Calculated properties

| Crystal | Symmetry | System | Theory | Remark | Lowest principal value of the migration dipole tensor, P_saddle − ⟨P_ground⟩ with the ground state averaged over its orientations (positive when it dilates the lattice) [eV] | ΔP2 (ΔP1 ≤ ΔP2 ≤ ΔP3), principal values of the saddle-point elastic dipole minus the orientation-averaged ground-state dipole, positive = expansive [eV] | Largest eigenvalue of ΔPij = Pij(saddle) − ⟨Pij(ground state)⟩ averaged over orientations (positive for lattice expansion) [eV] |
|---|---|---|---|---|---|---|---|
| Ni (nickel) | - | migration of the Mg(Ni)–V(Ni) pair, path: the lowest for long-range travel | PBEsol | the same calculation in RPBE missed its lab check | -2.4 | 0.6 | 8.4 |
| θ-tantalum mononitride | P-6m2, hexagonal | migration of the P(N)–V(N) pair, path: the lowest for long-range travel within one plane | r2SCAN | a rival form or path lies close; a doubtful electronic state; not checked against measurements | -1.1 | -0.4 | 11.2 |
| bixbyite yttrium(III) oxide | - | Hf diffusing interstitially, path: the lowest for long-range travel, charge +2 | r2SCAN | not checked against measurements | -6.7 | 4.2 | 16.4 |
| rutile GeO2 | P42/mnm | W migration by the vacancy mechanism, path: the lowest for long-range travel along one line, on Ge's site, paired with a vacancy of Ge, charge -2 | r2SCAN | not checked against measurements | 0.5 | 7.2 | 28.5 |
| bixbyite scandium(III) oxide | - | Ca diffusing interstitially, path: the lowest for long-range travel, charge +2 | r2SCAN | not checked against measurements | -4.4 | 6.7 | 16.7 |
| zinc-blende ZnS | F-43m | In migration by the interstitial mechanism, path: the lowest for long-range travel, charge +1 | PBEsol | a rival form or path lies close; not checked against measurements | -2.8 | -2.7 | 11.6 |
| ZnO (zinc(II) oxide) | - | migration of the S(O)–V(O) pair, path: the lowest for long-range travel within one plane, charge +2 | r2SCAN | a rival form or path lies close; not checked against measurements | -10.0 | -3.3 | 0.2 |
| wurtzite BeO | P63mc | Hf migration by the interstitial mechanism, path: the lowest for long-range travel within one plane, charge +2 | PBEsol | a rival form or path lies close; not checked against measurements | -2.1 | -1.0 | 18.7 |
| GaAs (gallium(III) arsenide) | - | migration of the Se(As)–V(As) pair, path: the lowest for long-range travel, charge +2 | PBEsol | the pair may not be bound; a rival form or path lies close; the same calculation in r2SCAN missed its lab check | -2.6 | -0.6 | 14.3 |
| Si2N2O (disilicon dinitride oxide) | Cmc21, orthorhombic | Mo diffusing interstitially, path: the lowest for long-range travel along one line, charge +2 | PBEsol | a rival form or path lies close; the supercell may bias an open shell's anisotropy; not checked against measurements | -4.4 | 1.2 | 2.6 |
| theta-aluminium oxide | C2/m, monoclinic | Be diffusing interstitially, path: the lowest for long-range travel along one line, charge +2 | r2SCAN | a rival form or path lies close; not checked against measurements | -11.5 | -1.5 | 14.2 |
| CaF2 | Fm-3m | Au migration by the interstitial mechanism, path: the lowest for long-range travel, charge +1 | PBEsol | not checked against measurements | -1.7 | 7.7 | 9.0 |
| cubic boron nitride | - | migration of the Zr(B)–V(B) pair, path: the lowest for long-range travel, charge -2 | PBEsol | not checked against measurements | -22.4 | 6.0 | 25.3 |
| Nb | Im-3m | Ta migration by the vacancy mechanism, path: the lowest for long-range travel, on Nb's site, paired with a vacancy of Nb | PBEsol | an unconfirmed saddle; this method missed its lab check | -6.3 | 2.7 | 2.7 |
| InP (indium(III) phosphide) | - | migration of the Zr(In)–V(In) pair, path: the lowest for long-range travel, charge -2 | PBEsol | the same calculation in r2SCAN missed its lab check | -2.4 | 1.6 | 4.3 |
| MgO (magnesia) | - | migration of the C(O)–V(O) pair, path: the lowest for long-range travel, charge -2 | PBEsol | a rival form or path lies close; not checked against measurements | -0.3 | 3.7 | 22.7 |
| A-type lanthanum(III) oxide | - | Br diffusing interstitially, path: the lowest for long-range travel within one plane, charge -1 | HSE06 | not checked against measurements | -10.3 | -0.3 | 9.3 |
| GaN (gallium(III) nitride) | - | Mo diffusing interstitially, path: the lowest for long-range travel within one plane, charge +3 | r2SCAN | a change of spin could lower the barrier; the supercell may bias an open shell's anisotropy; not checked against measurements | 1.9 | 2.8 | 8.4 |
| AlAs (aluminium arsenide) | - | B diffusing interstitially, path: the lowest for long-range travel, charge -1 | HSE06 | a rival form or path lies close; not checked against measurements | -15.0 | -5.3 | 10.2 |